First-principles data

1. CsBeAsO4 (space group Pna21): r²SCAN effective mass of electrons 0.50 m₀
2. C14H16B2F4N4 (space group P21/c, monoclinic): r2SCAN+rVV10 effective mass of electrons 2.60 m₀
3. Nb3O2Cl5 (space group Pnnm, orthorhombic): r²SCAN effective mass of electrons 3.20 m₀
4. KNa2P3O6N3H3·2H2O (space group P-1, triclinic): r²SCAN effective mass of electrons 0.53 m₀
5. CrMnCl6 (space group C2, monoclinic): r2SCAN+U+rVV10 effective mass of electrons 13.00 m₀
6. VNiNa2S4 (space group P-1, triclinic): r²SCAN effective mass of electrons 16.00 m₀
7. C8H2Mn2O6 (space group R-3): r2SCAN+rVV10 effective mass of electrons 23.00 m₀
8. CsAu(SO4)2 (space group P21/c): r²SCAN effective mass of electrons 40.00 m₀
9. C30H30O6S2 (space group C2, monoclinic): r2SCAN+rVV10 effective mass of electrons 12.00 m₀
10. RbCrMo2O8 (space group P-3m1): r2SCAN+U effective mass of electrons 2.30 m₀
11. CoPO4 (space group I-4, tetragonal): r2SCAN+U effective mass of electrons 9.60 m₀
12. PuAgCsCl5 (space group C2/c, monoclinic): r2SCAN+rVV10 effective mass of electrons 23.00 m₀
13. Ti3Pt4Bi2Sb2 (space group I-42m): r²SCAN effective mass of electrons 0.58 m₀
14. C8H16Ag2N8Pt (space group P-1): r2SCAN+rVV10 effective mass of electrons 0.83 m₀
15. MnFrHP3O10 (space group C2, monoclinic): r2SCAN+U effective mass of electrons 0.87 m₀
16. Bi3RbO4I2 (space group Amm2, orthorhombic): r²SCAN effective mass of electrons 0.52 m₀